Simulation summary

crystal & case & theory & remark & ionization energy [eV] \\
\hline
InS & nanosheet, +3% uniaxial strain along the shortest lattice vector & HSE06@PBE & - & 6.83 \\
Mo$_{2}$S$_{3}$Te & nanosheet, strained -1.5% along both in-plane axes & HSE06@PBE & - & 5.44 \\
BiSbTe$_{3}$ & nanosheet, uniaxial strain ε$_{yy}$ = +0.75%, y in-plane and ⊥ shortest lattice vector & HSE06@PBE & - & 5.27 \\
BiBr$_{6}$V & nanosheet, +1% uniaxial strain along the shortest lattice vector & HSE06 & - & 7.44 \\
SnSSe & sheet, +1.5% uniaxial strain in its plane, at right angles to a shortest lattice vector, other dimensions held & r2SCAN & doubtful & 6.73 \\
TiS2 & sheet, on the lattice of SnS2 & rev-vdW-DF2 & - & 6.61 \\
Bi3AsSe3Te3 & sheet & r2SCAN & doubtful & 5.61 \\
InSe & sheet, +1.5% biaxial strain in its plane & HSE06@PBE & - & 6.30 \\
PtSSe & sheet, +4.8% biaxial strain in its plane & LDA & doubtful & 6.16 \\
GeSSb$_{2}$Te$_{3}$ & nanosheet, uniaxial strain ε$_{yy}$ = -3%, y in-plane and ⊥ shortest lattice vector & PBE & doubtful & 4.83 \\
Sb$_{2}$Te$_{3}$ & nanosheet & HSE06@PBE & - & 5.05 \\
CdO$_{2}$Pb & nanosheet & HSE06 & doubtful & 4.66 \\
MoS$_{2}$ & nanosheet & PBE & - & 5.92 \\
GeSb$_{4}$SnTe$_{8}$ & nanosheet & LDA & - & 4.69 \\
MoSe$_{4}$W & nanosheet & HSE06@PBE & - & 5.35 \\
PtS$_{4}$Se$_{2}$Sn$_{2}$ & nanosheet, strained +0.8% along both in-plane axes & PBE & - & 6.33 \\
Hf$_{2}$Pt$_{2}$S$_{5}$Se$_{3}$ & nanosheet, strained +3% along both in-plane axes & PBEsol & - & 5.92 \\
MoSe$_{3}$TeW & nanosheet, uniaxial strain ε$_{yy}$ = +0.75%, y in-plane and ⊥ shortest lattice vector & r2SCAN & doubtful & 5.50 \\
BN & sheet & MS2 & - & 5.90 \\
AsB & nanosheet & HSE06@PBE & - & 5.14 \\
Bi$_{2}$MnTe$_{4}$ & nanosheet, strained +3% along both in-plane axes & PBEsol & - & 4.93 \\
InSb$_{2}$ScTe$_{6}$ & nanosheet & PBE & doubtful & 5.01 \\
BiSbSeTe$_{2}$ & nanosheet & PBEsol & doubtful & 5.14 \\
PbPtSe$_{4}$ & nanosheet, at the lattice parameters of SnPtSe$_{4}$ & BLYP & - & 5.03 \\
SbP & sheet & PBE & - & 3.95 \\
MoS$_{6}$W$_{2}$ & nanosheet & PBEsol & - & 5.78 \\
GeTe & nanosheet & HSE06 & - & 4.41 \\
Cr4S3OBr4 & sheet, +1% biaxial strain in its plane & PBEsol & doubtful & 5.62 \\
BiS$_{3}$Sb & nanosheet, uniaxial strain ε$_{yy}$ = -1.5%, y in-plane and ⊥ shortest lattice vector & PBEsol & doubtful & 5.99 \\
BiSb$_{3}$Te$_{6}$ & nanosheet & HSE06@PBE & - & 5.32 \\
BiSb$_{5}$Se$_{3}$Te$_{6}$ & nanosheet & PBEsol & - & 5.01 \\
Cl$_{2}$Co & nanosheet & r2SCAN & - & 6.94 \\